Computed values

According to DFT (r2SCAN), tetragonal BaSrMg2Ge2 [P4mm] has a field gradient Vzz (Ba) of 3.34 ×10²¹ V/m², a field gradient's asymmetry (Ba) of 0.00, a quadrupole coupling size (Ba) of 19.1 MHz, a highest NQR line (Ba) of 9.54 MHz, a field gradient Vzz (Sr) of 3.80 ×10²¹ V/m² and a field gradient's asymmetry (Sr) of 0.00.
At the DFT (r2SCAN) level, hexagonal Hf6MnSn2 [P-62m] shows a magnetic moment of 0.30 μB/atom.
At the DFT (r2SCAN) level, trigonal CuPdAsO6 [P-31c] shows a site moments (Cu) of 0.91 μB, a site moments (Pd) of 0.10 μB and a site moments (O) of 0.15 μB.
According to DFT (r2SCAN), orthorhombic uranyl oxide (UO3) [P212121] has a distance to the next valence band of 0.00 eV.
According to DFT (r2SCAN), Y2MgPt3Ge4 [P-4m2] has a mean Bader charge (Y) of 1.79 e, a mean Bader charge (Mg) of 1.60 e, a mean Bader charge (Pt) of -1.46 e and a mean Bader charge (Ge) of -0.20 e.
According to r²SCAN+rVV10 shifted to the HSE06 gap, monoclinic Na2PaSe3 [C2/m] has a refractive index at 589 nm (perpendicular to the ab plane) of 2.27, a refractive index at 589 nm (along b) of 2.39 and a refractive index at 589 nm (along a) of 2.40.
According to DFT (r2SCAN), tin-119 Mössbauer spectra of hexagonal Ca2Sn3O8 [P63mc] has an isomer shift against CaSnO3 or SnO2 (Sn) of 0.24 mm/s, a quadrupole splitting (Sn) of -1.12 mm/s, a field gradient Vzz (Sn) of 13.4 ×10²¹ V/m² and a field gradient's asymmetry (Sn) of 0.07.
According to hybrid DFT (HSE06), monoclinic Rb4PtO4 [C2/m] has a calculated least direct gap of 1.51 eV.
At the r²SCAN+rVV10 level, trigonal TlAgSnBr6 [P-31c] shows a band centre from the valence band top (filled shells, Sn 5s) of -8.28 eV, an electrons per atom (filled shells, Sn 5p) of 1.9, an electrons per atom (filled shells, Br 4p) of 5.3 and a band centre from the valence band top (filled shells, Br 4p) of -2.41 eV.
At the r²SCAN+rVV10 level, monoclinic Ba2GdCl7 [P21/c] shows a magnetic moment of 0.70 μB/atom.
According to DFT (r2SCAN), trigonal samarium(III) hydride has a mean Bader basin volume (Sm) of 16.9 Å³ and a mean Bader basin volume (H) of 8.3 Å³.
At the DFT (r2SCAN) level, Bi(TeO3)F [P21/m] shows a gap slope with pressure of -62.2 meV/GPa, a calculated gap slope with log volume of 1.58 eV, a calculated least direct gap slope with log volume of 2.68 eV and a hydrostatic bulk modulus of 25.4 GPa.
According to DFT (r2SCAN), monoclinic FeCo5 [C2/m] has a states at the Fermi level per eV per atom of its element (Fe 3d) of 0.56 and a states at the Fermi level per eV per atom of its element (Co 3d) of 0.60.
At the DFT (r2SCAN) level, CaLa2Co2 [Cmmm] shows a volume of 29.0 Å³/atom.
According to DFT (r2SCAN), monoclinic Pd2GaAl [P21] has a permittivity at 633 nm (ε1) of 2.1 and a permittivity at 633 nm (ε2) of 20.
According to DFT (r2SCAN), monoclinic SrB2S4 [Cc] has a field gradient Vzz (Sr) of -3.83 ×10²¹ V/m², a field gradient's asymmetry (Sr) of 0.40, a quadrupole coupling size (Sr) of 28.2 MHz and a highest NQR line (Sr) of 4.64 MHz.
According to DFT (r2SCAN), triclinic CuGa2Se3S [P1] has a plasma frequency of 2.44 eV, a rms Fermi velocity of 2.54 ×10⁵ m/s, a resistivity times mean free path of 22.8 ×10⁻¹⁶ Ω m², a lowest plasma frequency of 2.23 eV, a highest plasma frequency of 2.63 eV and a resistivity times mean free path along best axis of 20.1 ×10⁻¹⁶ Ω m².
At the DFT (r2SCAN) level, orthorhombic Rh3Pt5 [Cmmm] shows a states at Fermi level with spin-orbit coupling of 1.55 per eV per atom and a cohesive energy with spin-orbit coupling of 5.22 eV/atom.
At the DFT (r2SCAN) level, tetragonal Ta5Nb4Pd [P4/mmm] shows a field gradient Vzz (Pd) of -8.16 ×10²¹ V/m², a field gradient's asymmetry (Pd) of 0.00, a quadrupole coupling size (Pd) of 130 MHz and a highest NQR line (Pd) of 39.0 MHz.
At the r²SCAN+U shifted to the HSE06 gap level, triclinic Ca2CrF8 [P-1] shows an onset of direct absorption at 1 per μm of 3.16 eV, a calculated onset above band gap of 0.01 eV, an onset of direct absorption at 10 per μm of 5.09 eV, a direct absorption at 589 nm of 0.00 per μm and an efficiency of an ideal solar cell 0.5 μm thick by direct absorption of 1.5 %.
At the DFT (r2SCAN) level, Sc3HfCo8 [R3m] shows a bulk modulus of 143 GPa.
According to DFT (r2SCAN), rhombohedral Ba6Ga5N [R-3c] (remark: metallic, and in good metals electrons carry most of the heat) has a bulk over shear modulus of 1.72, a longitudinal sound speed of 3.19 km/s, a transverse sound speed of 1.83 km/s, a mean sound speed of 2.03 km/s, a Debye temperature of 191 K and a minimum lattice thermal conductivity of 0.38 W/(m K).
According to DFT (r2SCAN), Na3LaP2 [P-3m1] has an electron mass (in the ab plane) of 0.53 m_e and an electron mass (along c) of 8.6 m_e.
At the DFT (r2SCAN) level, monoclinic Zr2Cr4Zn3C3 [C2/c] shows a largest spin moment within a sphere of 1.50 μB and a best other order less best altermagnet of -46 meV per magnetic atom.
According to r²SCAN+rVV10 shifted to the HSE06 gap, monoclinic RbPaOS2 [P21/m] has a refractive index at 589 nm (at 24° from a) of 2.03, a refractive index at 589 nm (at 40° from c) of 2.18 and a refractive index at 589 nm (along b) of 2.35.
According to r²SCAN+rVV10, tetragonal K3Re2OBr10 [I422] has a largest spin moment within a sphere of 0.74 μB.
At the DFT (r2SCAN) level, CaMg4 [I4/m] shows a volume of 25.9 Å³/atom.
According to r²SCAN+rVV10, monoclinic C12H4B2Br2Cl4 [C2/c] has a quadrupole coupling size (Br) of 292 MHz and a highest NQR line (Br) of 155 MHz.
At the DFT (r2SCAN) level, cubic CrFeCoSi [F-43m] shows an electrons per atom (filled shells, Cr 3d) of 5.2, a band centre from the Fermi level (filled shells, Cr 3d) of -2.33 eV, an electrons per atom (filled shells, Fe 3d) of 7.1, a band centre from the Fermi level (filled shells, Fe 3d) of -2.01 eV, an electrons per atom (filled shells, Co 3d) of 7.9 and a band centre from the Fermi level (filled shells, Co 3d) of -2.36 eV.
According to DFT (r2SCAN), cubic NiIrP [F-43m] has an absorption of a small sphere in water (400 to 700 nm) of 19 μm²/μm³ and an absorption of a small sphere in water (700 to 1350 nm) of 5.3 μm²/μm³.
At the DFT (r2SCAN) level, rhombohedral Sc2Zn15Ga2 [R-3m] shows a shear modulus of 59.2 GPa, a Young's modulus of 147 GPa, a Poisson ratio of 0.24, a density of 6.98 g/cm³, a hydrostatic bulk modulus of 94.3 GPa and a universal anisotropy index of 0.07.
At the r²SCAN+rVV10 level, C10H13N3O6 [P1] shows a volume of 8.5 Å³/atom.